Simulation summary

| Compound | Space group | Method | Plasma energy of the free electrons [eV] |
|---|---|---|---|
| BaHf2Se4 | P2/m, No. 10 | r2SCAN+rVV10, from the optical spectrum | 3.71 |